Sr<sub>2</sub>Pd (space group Pnma, no. 62), (001) surface plane, slab thickness = 9.6 Å by r2SCAN+SOC → E<sub>vac</sub> − E<sub>F</sub> 2.40 eV
Ti2WMoS8 (space group Imm2) by r2SCAN+D3(BJ) (remark: doubtful: the average over energy may be far from the value at the Fermi level itself, and can even change the other way) → near-Fermi-level density of states (DOS, window half-width ≈ 0.4 eV) 0.271 states/eV per atom
AgAlS<sub>2</sub> (silver aluminum sulfide) (space group Pna2<sub>1</sub>, no. 33), (010) surface plane, slab thickness = 15.7 Å by mBEEF → IP 6.47 eV
Nb<sub>3</sub>Ru (space group P4/mmm, no. 123) by DFT (r2SCAN) → lattice parameter a 4.559 angstrom, lattice constant c 3.215 angstrom
Sc2SbSe (space group P-6m2) by DFT (PBEsol) → V/N 22.5 Å^3/atom
NdIrSi<sub>3</sub> (space group I4mm, no. 107) by DFT (PBEsol) → lattice parameter a 4.184 angstrom, lattice constant c 9.805 angstrom, volumetric mass density 8.141 g/cc, nearest-neighbor distance averaged over all atoms 2.494 angstrom, shortest interatomic contact 2.340 angstrom
Hf<sub>2</sub>Zr<sub>4</sub>TiN<sub>7</sub> (space group Cm, no. 8), neutral vacancy on the N sublattice (site 6 of 7), supercell size: 42 atoms by HSEsol → near-Fermi-level density of states (DOS, window half-width ≈ 0.4 eV) 0.298 states/eV per atom
YNi<sub>2</sub>GeP (space group I4mm, no. 107), neutral Y-on-Ni antisite defect, 25-atom supercell, referenced to the pure elements by DFT (PBEsol) → ΔE<sub>f</sub> 2.70 eV
VCrRu<sub>2</sub> (space group P4/mmm, no. 123) by DFT (r2SCAN) → near-Fermi-level density of states (DOS, window half-width ≈ 0.4 eV) 0.945 states/eV per atom, spin polarization near E<sub>F</sub> 68.08 %, maximum atom-resolved spin moment 2.852 μB, ΔE<sub>mix</sub> vs. Pm-3m VRu and Pm-3m CrRu -66.87 meV atom⁻¹
MgLaPtGe<sub>2</sub> (space group I-4m2, no. 119), neutral vacancy on the Ge sublattice, supercell size: 25 atoms by DFT (r2SCAN) → average displacement of first-nearest-neighbor atoms away from the defect site -0.213 angstrom, maximum host-atom displacement Δr<sub>max</sub> 0.617 angstrom
ordered Cs<sub>0.5</sub>Rb<sub>0.5</sub>CdSb (space group P-3m1, no. 164), Bi at the Sb position, 1/8 substitution by hybrid DFT (HSE06) (remark: doubtful: it includes the strain energy of another functional's geometry) → energy of substitution 0.30 eV
Ga2Al2N3P (space group R3m), (11-20) surface, 8.2 Å film by HISS → electron affinity 3.23 eV
La<sub>5</sub>InTe<sub>4</sub> (space group I4/m, no. 87), P at the Te position, 1/16 substitution by hybrid DFT (HSE06) (remark: doubtful: it includes the strain energy of another functional's geometry) → energy of substitution 0.09 eV
SnZnSe<sub>2</sub> (space group P6<sub>3</sub>mc, no. 186), 2D sheet, thickness of 3 layers by rVV10 → cleaving energy 0.39 J m⁻²
MgZnSeTe (space group R3m), As substituting for Se, 1 in 7 by hybrid DFT (HSE06) → computed maximum bandgap in the neighbourhood of the Fermi energy 2.459 eV, computed gap between the highest occupied and lowest unoccupied levels 0.000 eV
VNi (space group P4/mmm, no. 123), (110) surface plane, slab thickness = 5.3 Å by hybrid DFT (HSE06) → computed E<sub>g</sub> 0.00 eV
ordered Cs<sub>0.5</sub>Rb<sub>0.5</sub>NaCdO<sub>2</sub> (space group C2, no. 5) by DFT (PBEsol) → electron band mass 0.30 m_e
MgLaPt (space group P4/nmm, no. 129), (100) surface plane, slab thickness = 8.4 Å by hybrid DFT (HSE06) (remark: doubtful: it includes the strain energy of another functional's geometry) → surface energy σ 0.88 J m⁻²
SrMg<sub>4</sub> (space group I4/m, no. 87) by PET-OMAD-S (machine-learned potential) → bulk modulus B 25 GPa
ordered Sn<sub>0.1875</sub>Si<sub>0.3125</sub>Ge<sub>0.5</sub> (space group R3m, no. 160), As at the Ge position (site 5 of 8), 1/24 substitution by hybrid DFT (HSE06) → near-Fermi-level density of states (DOS, window half-width ≈ 0.4 eV) 0.111 states/eV per atom
rock-salt ScAs (space group Fm-3m) by SOGGA → near-Fermi-level density of states (DOS, window half-width ≈ 0.2 eV) 0.142 states/eV per atom
La2ZnIn (space group P4/mmm), (110) surface, 10.6 Å film by DFT (r2SCAN) (remark: doubtful: the cells may differ in a second way, such as a distortion that only some of them made, so their differences needn't come from the stated change) → E<sub>vac</sub> − E<sub>F</sub> 2.95 eV
ordered In<sub>0.5</sub>Ga<sub>0.5</sub>Se<sub>0.625</sub>Te<sub>0.375</sub> (space group Pm, no. 6) by r2SCAN+D3(BJ) → lattice parameter a 6.957 angstrom, b-axis length 4.006 angstrom, lattice constant c 16.88 angstrom
ZrTa<sub>3</sub>C<sub>4</sub> (space group C2/m, no. 12), W at the Ta position (site 1 of 2), 16.7% W substitution by DFT (r2SCAN) → lattice parameter a 10.57 angstrom, b-axis length 3.185 angstrom, lattice constant c 5.524 angstrom, mean dopant-site bond length (CN = 6) 2.242 angstrom, ΔV/V (per-atom volumes) -0.919 %